HSE06 predicts that the (110) surface of CuGe3As4 (space group Pmn21) (10.4 Å film) has an ionization potential (IP) of 4.94 eV.
r2SCAN gives Se substituting for S in a sheet of ZrS2 (2.08% Se) an ionization potential (IP) of 6.79 eV.
HISS gives the (100) surface of NaAgIn₂Te₄ (space group I4̄2m) (thickness t = 16.0 Å) an ionization potential (IP) of 5.59 eV.
r2SCAN+rVV10 predicts that the (001) surface of scheelite-type CaMoO₄ (thickness t = 11.3 Å) has an ionization potential (IP) of 7.73 eV.
r2SCAN+D3(BJ)-ATM predicts that the (001) surface of NaScGe₂O₆ pyroxene (thickness t = 5.3 Å) has an ionization potential (IP) of 6.37 eV.
HSEsol predicts that a (112̄0)-oriented slab of Y₂CF₂ (about 7 Å thick, orientation given in the ordered crystal's axes, with scandium in place of the outermost yttrium) has an ionization potential (IP) of 4.30 eV.
HSEsol predicts that P incorporated on the Se sublattice (P(Se)) in a sheet of HfPtS₃Se (doped with 25% phosphorus) (remark: doubtful) has an ionization potential (IP) of 6.73 eV.
HISS gives the (010) surface of AgAlS₂ (space group Pna2₁) (thickness t = 15.7 Å) an ionization potential (IP) of 7.22 eV.
PBEsol predicts that a freestanding sheet of Pt₂S₃Se (remark: doubtful) has an ionization potential (IP) of 6.29 eV.
GAM gives the (100) surface of KAuCl₂ (space group C2/m) (thickness t = 12.2 Å) an ionization potential (IP) of 6.36 eV.
r2SCAN predicts that the (010) surface of CuGeO₃ (space group P2₁/c) (thickness t = 6.8 Å) has an ionization potential (IP) of 7.03 eV.
r2SCAN gives the (001) surface of RbBeI₃ (space group C2/m) (thickness t = 18.0 Å) an ionization potential (IP) of 5.99 eV.
LDA gives the (010) surface of LiC₂HO₂ (space group P1̄) (thickness t = 9.4 Å) an ionization potential (IP) of 6.56 eV.
r2SCAN+D3(BJ)-ATM gives the (010) surface of K₂HgTe₂ (space group C2/m) (thickness t = 14.1 Å) an ionization potential (IP) of 4.90 eV.
rVV10 predicts that a freestanding sheet of Hf₂Pt₃S₇Se₃ (space group Cm) (1L) (remark: doubtful) has an ionization potential (IP) of 5.62 eV.
PBEsol gives the (010) surface of HgZn₃STe₃ (space group Amm2) (thickness t = 17.0 Å) an ionization potential (IP) of 5.16 eV.